Within r2SCAN+rVV10, a bilayer of GaSe-type GaInSe2 (Se-In-Ga-Se from the bottom) on GaSe-type GaInSe2 (Se-Ga-In-Se from the bottom) with its upper layer shifted 5/6 of the cell's long diagonal from AbbA AccA stacking (sites lettered from the bottom, anions in capitals, AbbA BaaB is at 1/3) (remark: not checked against measurements) is found to have an energy relative to AbbA BaaB stacking of 46.17 meV per unit cell and an interlayer spacing between the facing atomic planes of 3.565 Å.
a GaSe-type Ga2SSe homobilayer with Se-terminated inner faces and S-terminated outer faces in AbbA CbbC stacking, Ga pairs in the middle of each layer (sites lettered from the bottom, anions in capitals) was studied in HSE06-D3(BJ) on r2SCAN+rVV10 geometries (remark: not checked against measurements; sensitive to the layer spacing, which this method didn't relax), where its energy relative to AbbA BaaB stacking equals 2.18 meV per unit cell.
Within HSE06-D3(BJ) on r2SCAN+rVV10 geometries, a bilayer of GaSe-type GaInTe2 (Te-Ga-In-Te from the bottom) midway between AbbA BaaB and AbbA CbbC stacking (sites lettered from the bottom, anions in capitals) (remark: not checked against measurements; sensitive to the layer spacing, which this method didn't relax) is found to have an energy relative to AbbA BaaB stacking of 29.62 meV per unit cell.